DFT results

We ran r2SCAN on In5MgSc4 (P4/mmm, No. 123) and found that its bulk resistivity times mean free path along the axis where the product is largest is 21.5 ×10⁻¹⁶ Ω m².
We ran r2SCAN+rVV10 on Ba2SrAlO (P4/mmm) and found that its bulk resistivity times mean free path along the axis where the product is largest is 53.4 ×10⁻¹⁶ Ω m².
When GdRuB2 (Pnma) is calculated with r2SCAN, the bulk resistivity times mean free path along the axis where the product is largest is 31.0 ×10⁻¹⁶ Ω m² and the current spin polarization is -3 %.
We ran r2SCAN on MnCrHf (Imma, No. 74) and found that its bulk resistivity times mean free path along the axis where the product is largest is 17.2 ×10⁻¹⁶ Ω m² and its current spin polarization is -11 %.
When TiRh3Ge2 (P63/mmc) is calculated with r2SCAN, the bulk resistivity times mean free path along the axis where the product is largest is 41.4 ×10⁻¹⁶ Ω m².
When Hf3NiPd3As4 (Pm) is calculated with r2SCAN, the bulk resistivity times mean free path along the axis where the product is largest is 241 ×10⁻¹⁶ Ω m².
We ran r2SCAN on ordered Ba0.5Sr0.5La (P4mm, No. 99) and found that its bulk resistivity times mean free path along the axis where the product is largest is 62.6 ×10⁻¹⁶ Ω m² and its current spin polarization is 42 %.
We ran r2SCAN+U+rVV10 on VCu2Rb3Cl9 (P-3m1, No. 164) and found that its bulk resistivity times mean free path along the axis where the product is largest is 374 ×10⁻¹⁶ Ω m² and its current spin polarization is -100 %.
When Ni19Er3B10 (C2/m, No. 12) is calculated with r2SCAN, the bulk resistivity times mean free path along the axis where the product is largest is 25.9 ×10⁻¹⁶ Ω m².
We ran r2SCAN on Zr5Ru19P12 (P-62m) and found that its bulk resistivity times mean free path along the axis where the product is largest is 88.5 ×10⁻¹⁶ Ω m².
When GaMg2Sr (P4/nmm, No. 129) is calculated with r2SCAN, the bulk resistivity times mean free path along the axis where the product is largest is 72.1 ×10⁻¹⁶ Ω m².
We ran r2SCAN on Ir3MnHf4 (I4/mmm, No. 139) and found that its bulk resistivity times mean free path along the axis where the product is largest is 19.7 ×10⁻¹⁶ Ω m².
When RhNi3Ca2Si4 (P-4m2, No. 115) is calculated with r2SCAN, the bulk resistivity times mean free path along the axis where the product is largest is 39.4 ×10⁻¹⁶ Ω m².
We ran r2SCAN on AlZn2Mg5 (P63/mmc, No. 194) and found that its bulk resistivity times mean free path along the axis where the product is largest is 22.5 ×10⁻¹⁶ Ω m².
When Zn3HfSc2 (P-3m1, No. 164) is calculated with r2SCAN, the bulk resistivity times mean free path along the axis where the product is largest is 19.1 ×10⁻¹⁶ Ω m².
We ran r2SCAN on Au4Pt3Ca2 (Fmmm, No. 69) and found that its bulk resistivity times mean free path along the axis where the product is largest is 24.3 ×10⁻¹⁶ Ω m².
When Zn2Fe (Cmcm, No. 63) is calculated with r2SCAN, the bulk resistivity times mean free path along the axis where the product is largest is 14.3 ×10⁻¹⁶ Ω m² and the current spin polarization is 73 %.
When Fe2MoAl (P4/mmm) is calculated with r2SCAN, the bulk resistivity times mean free path along the axis where the product is largest is 19.8 ×10⁻¹⁶ Ω m².
When Zr7Ni3 (P63mc) is calculated with r2SCAN, the bulk resistivity times mean free path along the axis where the product is largest is 30.6 ×10⁻¹⁶ Ω m².
We ran r2SCAN on In3MgBa3 (C2/m, No. 12) and found that its bulk resistivity times mean free path along the axis where the product is largest is 48.3 ×10⁻¹⁶ Ω m².
When Zn9Rh2Sr3 (Immm, No. 71) is calculated with r2SCAN, the bulk resistivity times mean free path along the axis where the product is largest is 31.3 ×10⁻¹⁶ Ω m².
When ScMgAg4 (Cmmm) is calculated with r2SCAN, the bulk resistivity times mean free path along the axis where the product is largest is 12.8 ×10⁻¹⁶ Ω m².
We ran r2SCAN on Pt9CrHf2 (P4/mmm, No. 123) and found that its bulk resistivity times mean free path along the axis where the product is largest is 23.2 ×10⁻¹⁶ Ω m² and its current spin polarization is -2 %.
We ran r2SCAN on Au4AgPd (P-1, No. 2) and found that its bulk resistivity times mean free path along the axis where the product is largest is 11.6 ×10⁻¹⁶ Ω m².